r²SCAN predicts that NaBiZr2O6 (#146) has an electron band mass of 0.66 mₑ.
PBEsol+SOC predicts that Co6SiGe2 (#189) has an electronic DOS in a window of about ±0.2 eV centered on the Fermi energy of 1.364 states/eV per atom, a largest local magnetic moment (spin contribution) of 0.890 Bohr magnetons and a largest orbital moment magnitude on any atom of 0.057 Bohr magnetons.
HSE06 predicts that Fr2CsCuF6 (#225) (on the lattice of Fr2CsAgF6) has a largest local magnetic moment (spin contribution) of 1.294 Bohr magnetons.
HSE06 gives Be3ZnSe4 (#215) (+1.5% biaxial strain in the (110) plane, other dimensions held) a calculated band gap of 3.57 eV.
MACE-MPA-0 (machine-learned potential) predicts that SrAgGe3 (#107) has a bulk elastic modulus of 55 GPa.
r²SCAN predicts that Zr3TaC2N2 (#166) (-3% biaxial strain in the (0001) plane) has a volume per atom of 11.6 A^3/atom.
r²SCAN gives Nb3Ru (#123) a volume per atom of 16.8 A^3/atom.
LDA predicts that Pd3CuIn2 (#123) has a calculated band gap of 0.00 eV.
AM05 predicts that Hg4SnS4Te (R3m) has a heat of formation of -0.23 eV atom⁻¹.
r2SCAN+SOC gives Cu2ZnGeTe3S (#8) (remark: doubtful: it includes the strain energy of another functional's geometry) a heat of formation of -0.28 eV atom⁻¹.
r2SCAN+D3(BJ)-ATM gives SrTlO6I (#149) a lowest zone-center optical phonon frequency (negative if imaginary) of 53.27 cm^-1, a mean clamped-ion dielectric constant of 3.548 and a polarization-averaged long-wavelength refractive index of 1.884.
PET-OMat-S (machine-learned potential) gives TiAg (#51) (+1.2% biaxial strain in the (010) plane) (remark: without LO-TO splitting) a highest phonon wavenumber at q = 0 (without LO–TO splitting) of 192 cm^-1.
LDA gives TlCu2InCl6 (#148) a volume per atom of 25.3 A^3/atom.
r²SCAN gives AgCuZnSiTe4 (#82) a heat of formation of -0.21 eV atom⁻¹.
r²SCAN predicts that NaLi2SeCl (#107) has a volume per atom of 22.5 A^3/atom.
r2SCAN+D3(BJ) predicts that BiPSe2I2 (#6) has a heat of formation of -0.34 eV atom⁻¹.
PBEsol predicts that Nb2TaIr (#131) (remark: without LO-TO splitting) has a highest phonon wavenumber at q = 0 (without LO–TO splitting) of 303 cm^-1.
HSE06 predicts that Mg4ZnCd3Hg4 (#215) (on the lattice of Mg4ZnCd3In4) has an electronic DOS in a window of about ±0.4 eV centered on the Fermi energy of 0.349 states/eV per atom.
PBEsol predicts that TiIrRhAl (#119) has a Debye temperature derived from elastic moduli of 446.6 K.
r²SCAN gives monoclinic Cu2GeS3 (Cc) (+1.5% biaxial strain in the (001) plane, other dimensions held) (remark: without LO-TO splitting) a highest phonon wavenumber at q = 0 (without LO–TO splitting) of 380 cm^-1.
PET-OMat-S (machine-learned potential) gives Zr2Co3Al (#166) (remark: without LO-TO splitting) a highest phonon wavenumber at q = 0 (without LO–TO splitting) of 433 cm^-1.
HSEsol gives TaTi2SiC4 (P3m1) (-1.6% uniaxial strain along [0001]) a calculated band gap of 0.00 eV.
optB88-vdW gives CdSnS2 (P4/mmm) a volume per atom of 23.5 A^3/atom.
LDA predicts that Ti2VWN2 (#99) has a volume per atom of 11.7 A^3/atom.
HSEsol gives C54 TiSi2 (Fddd) (+1.6% biaxial strain in the (100) plane) an electronic DOS in a window of about ±0.2 eV centered on the Fermi energy of 0.299 states/eV per atom.
PBEsol predicts that copper scandium oxide (#33) (remark: without LO-TO splitting) has a highest phonon wavenumber at q = 0 (without LO–TO splitting) of 622 cm^-1.
PBEsol gives Au4Sc (#87) an electrical resistivity at 300 K of 9.6 micro-ohm cm.
PBEsol predicts that Hf2WTiSi4 (#25) has a Debye temperature derived from elastic moduli of 365.8 K.
HSE06 predicts that Y2VAsO8 (#119) has a calculated band gap of 5.06 eV.
CHGNet 0.3.0 (machine-learned potential) gives Ba6InGaO10 (I-42m) (+1.5% biaxial strain in the (001) plane) a strain energy of 1.898 meV/atom and an avg. in-plane stress (+ = tension) of 0.998 GPa.
r2SCAN+D3(BJ) gives HfTiTe4 (P2/m) a heat of formation of -0.89 eV atom⁻¹.
PBEsol gives ZnN6 (#5) (+2% uniaxial strain along [100]) a strain energy of 0.365 meV/atom and a tension-positive uniaxial stress of 0.429 GPa.